Q: What does GGA-PBEsol give for a kink in the B step (close-packed, with a triangular microfacet) on the (111) surface of Al [Fm-3m] (unreconstructed, from the vicinal (13 15 7) surface with kinks 9.9 Å apart and terraces 8.2 Å wide, mean over the Al atoms with 7 neighbours within 3.41 Å)?
A: The outward displacement from the bulk site (normal to the vicinal surface) is -0.09 Å and the mean change in its bond lengths from the bulk is -1.6 %.